When MgCdZn4O6 (space group P3m1) (+1.5% uniaxial strain along [1-100], other dimensions held) is calculated with HSE06@PBE, the calculated lowest direct bandgap is 1.786 eV.
When Li8PbO6 (space group R-3, No. 148) is calculated with HSE06@PBE, the calculated lowest direct bandgap is 4.207 eV.